DFT results

compound & space group & theory & remark & result \\
\hline
Hf$_{3}$Co$_{2}$NiSi$_{3}$ & #156 & SevenNet-l3i5 (machine-learned potential) & - & elastic stiffness coefficient c$_{44}$ 53.39 GPa; Poisson's ratio (Hill) 0.396; polycrystalline longitudinal elastic wave velocity v$_{l}$ 4.599 km/s; transverse elastic wave velocity in the polycrystal 1.907 km/s; Debye temperature from elastic constants 252.7 K \\
ZrPd$_{2}$Al$_{5}$ & #139 & EAM (force field) & doubtful: it relaxed to a cell whose proportions differ from the given one's by over 8% & elastic stiffness coefficient c$_{44}$ 29.00 GPa; Poisson's ratio (Hill) 0.382; polycrystalline longitudinal elastic wave velocity v$_{l}$ 4.814 km/s; transverse elastic wave velocity in the polycrystal 2.105 km/s; Debye temperature from elastic constants 276.6 K \\
Ti$_{4}$AgAl$_{5}$ & #123 & PET-MAD-S 1.6 (machine-learned potential) & - & elastic stiffness coefficient c$_{44}$ 78.30 GPa; Poisson's ratio (Hill) 0.272; polycrystalline longitudinal elastic wave velocity v$_{l}$ 6.409 km/s; transverse elastic wave velocity in the polycrystal 3.586 km/s; Debye temperature from elastic constants 470.5 K \\
HfZr3VN5 & I4mm & MACE-MPA-0 (machine-learned potential) & not the ground state & elastic stiffness coefficient c$_{44}$ 94.07 GPa; Poisson's ratio (Hill) 0.296; polycrystalline longitudinal elastic wave velocity v$_{l}$ 7.056 km/s; transverse elastic wave velocity in the polycrystal 3.798 km/s; Debye temperature from elastic constants 557.3 K \\
Pb2Sn4S3Se3 & P-3m1 & MACE-MPA-0 (machine-learned potential) & - & elastic stiffness coefficient c$_{44}$ 33.13 GPa; Poisson's ratio (Hill) 0.316; polycrystalline longitudinal elastic wave velocity v$_{l}$ 3.503 km/s; transverse elastic wave velocity in the polycrystal 1.818 km/s; Debye temperature from elastic constants 201.5 K \\
ZrCoSi & #129 & MACE-MPA-0 (machine-learned potential) & - & elastic stiffness coefficient c$_{44}$ 91.87 GPa; Poisson's ratio (Hill) 0.258; polycrystalline longitudinal elastic wave velocity v$_{l}$ 6.826 km/s; transverse elastic wave velocity in the polycrystal 3.898 km/s; Debye temperature from elastic constants 522.1 K \\
Mg$_{4}$NiAu$_{2}$ & #166 & PET-OMat-S (machine-learned potential) & - & elastic stiffness coefficient c$_{44}$ 28.31 GPa; Poisson's ratio (Hill) 0.317; polycrystalline longitudinal elastic wave velocity v$_{l}$ 3.854 km/s; transverse elastic wave velocity in the polycrystal 1.996 km/s; Debye temperature from elastic constants 251.8 K \\
Ag$_{4}$CoIr$_{3}$Te$_{8}$ & #166 & MACE-MPA-0 (machine-learned potential) & - & elastic stiffness coefficient c$_{44}$ 10.36 GPa; largest normal-mode wavenumber at the simulation cell's Brillouin-zone center 231.7 cm⁻¹; Poisson's ratio (Hill) 0.362 \\
Cu$_{2}$SnCl$_{6}$ & #146 & SevenNet-l3i5+D3(BJ) (machine-learned potential) & - & elastic stiffness coefficient c$_{44}$ 4.93 GPa; Poisson's ratio (Hill) 0.322 \\
ZrTi4Co & P4/mmm & EAM (force field) & doubtful: it relaxed to a cell whose proportions differ from the given one's by over 8% & elastic stiffness coefficient c$_{44}$ 71.90 GPa; Poisson's ratio (Hill) 0.359; polycrystalline longitudinal elastic wave velocity v$_{l}$ 5.314 km/s; transverse elastic wave velocity in the polycrystal 2.494 km/s; Debye temperature from elastic constants 322.4 K \\
GaAlNP & P3m1 & PBEsol & - & elastic stiffness coefficient c$_{44}$ 48.26 GPa; Poisson's ratio (Hill) 0.298; estimated Vickers hardness (empirical correlation) 7.717 GPa; polycrystalline longitudinal elastic wave velocity v$_{l}$ 6.830 km/s; transverse elastic wave velocity in the polycrystal 3.662 km/s; Debye temperature from elastic constants 489.0 K \\
ordered BaSe$_{0.75}$Te$_{0.25}$ & #139 & r2SCAN & - & elastic stiffness coefficient c$_{44}$ 15.10 GPa; Poisson's ratio (Hill) 0.253; polycrystalline longitudinal elastic wave velocity v$_{l}$ 3.628 km/s; transverse elastic wave velocity in the polycrystal 2.086 km/s; Debye temperature from elastic constants 204.1 K \\
SbTeBr & #156 & rVV10 & - & elastic stiffness coefficient c$_{44}$ 14.35 GPa; Poisson's ratio (Hill) 0.275 \\
TiNb2Ga4 & I4/mmm & MACE-MPA-0 (machine-learned potential) & - & elastic stiffness coefficient c$_{44}$ 12.16 GPa; Poisson's ratio (Hill) 0.376; polycrystalline longitudinal elastic wave velocity v$_{l}$ 4.875 km/s; transverse elastic wave velocity in the polycrystal 2.170 km/s; Debye temperature from elastic constants 286.1 K \\
Ta2Mo & P4/nmm & EAM (force field) & - & elastic stiffness coefficient c$_{44}$ 94.27 GPa; Poisson's ratio (Hill) 0.331; polycrystalline longitudinal elastic wave velocity v$_{l}$ 4.639 km/s; transverse elastic wave velocity in the polycrystal 2.331 km/s; Debye temperature from elastic constants 302.2 K \\
BaMgCu$_{2}$Si$_{2}$ & #164 & PET-OMAD-S (machine-learned potential) & - & elastic stiffness coefficient c$_{44}$ 36.58 GPa; Poisson's ratio (Hill) 0.234 \\
Ti$_{2}$CSb & #194 & PET-MAD-S 1.6 (machine-learned potential) & - & elastic stiffness coefficient c$_{44}$ 72.18 GPa; Poisson's ratio (Hill) 0.252; polycrystalline longitudinal elastic wave velocity v$_{l}$ 5.894 km/s; transverse elastic wave velocity in the polycrystal 3.395 km/s; Debye temperature from elastic constants 455.7 K \\
SrMgSe2 & R-3m & PET-MAD-S 1.6 (machine-learned potential) & - & elastic stiffness coefficient c$_{44}$ 37.51 GPa; Poisson's ratio (Hill) 0.257; polycrystalline longitudinal elastic wave velocity v$_{l}$ 4.689 km/s; transverse elastic wave velocity in the polycrystal 2.683 km/s; Debye temperature from elastic constants 302.2 K \\
Y$_{5}$IrZn$_{4}$ & #123 & SevenNet-l3i5 (machine-learned potential) & - & elastic stiffness coefficient c$_{44}$ 29.65 GPa; Poisson's ratio (Hill) 0.338; polycrystalline longitudinal elastic wave velocity v$_{l}$ 3.917 km/s; transverse elastic wave velocity in the polycrystal 1.939 km/s; Debye temperature from elastic constants 229.8 K \\
Rh$_{3}$Cu$_{3}$S$_{8}$ & #166 & PET-MAD-S 1.6 (machine-learned potential) & - & elastic stiffness coefficient c$_{44}$ 34.73 GPa; Poisson's ratio (Hill) 0.340 \\
Sc$_{6}$GaN$_{7}$ & #139 & PET-OMat-S (machine-learned potential) & - & elastic stiffness coefficient c$_{44}$ 153.3 GPa; Poisson's ratio (Hill) 0.206 \\
Hf$_{4}$SnC$_{2}$Se & #187 & PET-OMat-S (machine-learned potential) & - & elastic stiffness coefficient c$_{44}$ 103.4 GPa; Poisson's ratio (Hill) 0.235; polycrystalline longitudinal elastic wave velocity v$_{l}$ 4.811 km/s; transverse elastic wave velocity in the polycrystal 2.830 km/s; Debye temperature from elastic constants 364.7 K \\
CoPd$_{8}$ & #139 & EAM (force field) & - & elastic stiffness coefficient c$_{44}$ 80.29 GPa; Poisson's ratio (Hill) 0.373; polycrystalline longitudinal elastic wave velocity v$_{l}$ 4.856 km/s; transverse elastic wave velocity in the polycrystal 2.186 km/s; Debye temperature from elastic constants 301.9 K \\
Fe$_{6}$In$_{2}$B & #189 & PBEsol & - & elastic stiffness coefficient c$_{44}$ 77.32 GPa; largest normal-mode wavenumber at the simulation cell's Brillouin-zone center 590.3 cm⁻¹; Poisson's ratio (Hill) 0.368 \\